Calculated properties

LiTa₂ (P2₁/m, no. 11), pressure: 5 GPa by HSE06 => lowest optical phonon at the zone centre (negative if imaginary) 27.34 cm⁻¹
ZrNi2Hg3 (P6/mmm) by HSE03 => lowest optical phonon at the zone centre (negative if imaginary) -58.12 cm⁻¹
3R-NbS₂, +3% [11-20]/[0001] shear strain by r2SCAN+D3(BJ) => lowest optical phonon at the zone centre (negative if imaginary) 217.8 cm⁻¹
stannite SnCdCu₂Se₄ by PBEsol => lowest optical phonon at the zone centre (negative if imaginary) 45.43 cm⁻¹
Ga₂AgAu₂ (P-3m1, no. 164) by AM05 => lowest optical phonon at the zone centre (negative if imaginary) 58.83 cm⁻¹
AlV₂ (Cmcm, no. 63), under biaxial strain of +2% in the (010) plane by PET-MAD-S 1.6 (machine-learned potential) => lowest optical phonon at the zone centre (negative if imaginary) 141.5 cm⁻¹
Mg₂GeO₄ (Imma, no. 74), ε_[001] = +2%, uniaxial by PBEsol => lowest optical phonon at the zone centre (negative if imaginary) 149.5 cm⁻¹
Zn₃Mg₂Se₄Te (R3m, no. 160) by PET-MAD-S 1.6 (machine-learned potential) => lowest optical phonon at the zone centre (negative if imaginary) 31.68 cm⁻¹, mean lattice thermal conductivity at 300 K 9.324 W/(m K), lattice thermal conductivity across the c axis at 300 K 10.80 W/(m K), lattice thermal conductivity along the c axis at 300 K 6.377 W/(m K), mean lattice thermal conductivity at 300 K with a single isotope of each element 9.789 W/(m K)
MoNiF₆ (R-3, no. 148) by r2SCAN => lowest optical phonon at the zone centre (negative if imaginary) 128.6 cm⁻¹
Ti₃PtTa₂ (R-3m, no. 166) by EAM (force field) => lowest optical phonon at the zone centre (negative if imaginary) -81.39 cm⁻¹
Ga₃CuP₂S₂ (P-4m2, no. 115) by PET-OMat-S (machine-learned potential) => lowest optical phonon at the zone centre (negative if imaginary) 74.13 cm⁻¹, mean lattice thermal conductivity at 300 K 13.05 W/(m K), lattice thermal conductivity across the c axis at 300 K 14.66 W/(m K), lattice thermal conductivity along the c axis at 300 K 9.819 W/(m K), mean lattice thermal conductivity at 300 K with a single isotope of each element 13.24 W/(m K)
Zn3PdAg (C2/c) by PBEsol => lowest optical phonon at the zone centre (negative if imaginary) 48.01 cm⁻¹
CuPN₂ (I-42d, no. 122) by PBEsol => lowest optical phonon at the zone centre (negative if imaginary) 118.7 cm⁻¹, lattice thermal conductivity along the c axis at 300 K 17.86 W/(m K)
AuPtPdTi (I-4m2, no. 119) by SevenNet-0 (machine-learned potential) => lowest optical phonon at the zone centre (negative if imaginary) 86.48 cm⁻¹
ScAl₃O₆ (R-3, no. 148) by MACE-MPA-0 (machine-learned potential) => lowest optical phonon at the zone centre (negative if imaginary) 43.59 cm⁻¹
Ga₂Au₃ (P-3m1, no. 164) by PET-OMat-S (machine-learned potential) => lowest optical phonon at the zone centre (negative if imaginary) 28.67 cm⁻¹